compound, symmetry, functional, bulk elastic modulus [GPa]
tetragonal Al8CoHf2, P4/mmm, r2SCAN, 120
monoclinic C13H6O4S5, Cm, r2SCAN+rVV10, 13
monoclinic Sb2AsS2, C2/m, r2SCAN+rVV10, 34
Nb3Br8, R-3m, r2SCAN+rVV10, 32
tetragonal Zn4RuBa2, I4/mmm, r2SCAN, 37
KC4O3SF9, P-1, r2SCAN+rVV10, 18
hexagonal Mo3WTe6Se2, P-6m2, r2SCAN+rVV10, 42
monoclinic ZnCu2B2O6, P2_1/c, r2SCAN, 78